Within r2SCAN+U, the (11-20) surface of NiSnO3 [R3c] is found to have a surface energy per unit area of 1.78 J/m2. Within the Bethe-Salpeter equation (on r2SCAN's bands), Br1 Cl2 Cs1 [No. 194] is found to have a BSE binding energy of the lowest singlet exciton of 1.934 eV, a singlet–triplet exchange splitting of the lowest exciton of 568.0 meV, a first bright exciton's oscillator strength in its most strongly absorbed polarisation of 40.3 per nm³, a total oscillator strength of the first bright excitonic transition of 13.45 per nm³, an energy difference ΔE between the first non-dark singlet state and the lowest singlet state of 932 meV and an energy separation from S_1 to the first bright excitonic state of 1263 meV.